{"formula": "Li2SrPH", "sg": "Cmcm, no. 63", "xc": "r2SCAN", "B_0 [GPa]": 43}